Task: estimate the r2SCAN+rVV10 on rescaled r2SCAN geometries result for one I atom captured by the Os monovacancy in AlOs (Pm-3m) (8 Al and 6 Os around the iodine atom) (remark: not checked against measurements; the lowest interstitial has a host atom off its site, which may take a high barrier to reach; the small cell strains the interstitial, raising its energy).
Answer: binding energy of interstitial I to the vacancy (positive if they attract, without zero-point energy) 7.59 eV and binding energy of interstitial I to the vacancy (positive if they attract, with zero-point energy from r2SCAN) 7.60 eV

Q: What does r2SCAN+rVV10 on rescaled r2SCAN geometries give for one I atom captured by the Al monovacancy in AlRh (Pm-3m) (8 Rh and 6 Al around the iodine atom) (remark: not checked against measurements; the small cell strains the interstitial, raising its energy)?
A: The binding energy of interstitial I to the vacancy (positive if they attract, without zero-point energy) is 7.66 eV and the binding energy of interstitial I to the vacancy (positive if they attract, with zero-point energy from r2SCAN) is 7.68 eV.